{"compound": "a-InGaZnO4 at a low density of 5.53 g/cm³", "system": "In atom (bonded to 4 O and 1 H; to 5 O without the defect; 1.92 Å from the defect) at an O vacancy holding one H (charge -1; as H on metal; the missing O was bonded to 3 In and 1 Ga; nearest metals Zn at 1.4 Å, In at 1.8 Å, In at 2.3 Å, Ga at 3.0 Å and Ga at 3.5 Å)", "method": "HSE06 on r2SCAN geometries", "remark": "such values missed their lab check, which had only other elements; a learned potential made the glass; metals trap two of the electrons, and in HSE06 such forms are almost never as stable as charge +1; includes a lasting rearrangement of the glass; the sign means little, as η is near 1", "C_Q(¹¹⁵In) [MHz]": 248}